Simulation summary

BaLu2O4 in Pnma, #62, spin-paired calculation; DFT-HSE06; theoretical least direct gap 4.71 eV; density 8.78 g/cm³
Ba4SbCl5 in Immm, #71; DFT-HSE06; theoretical band gap 1.88 eV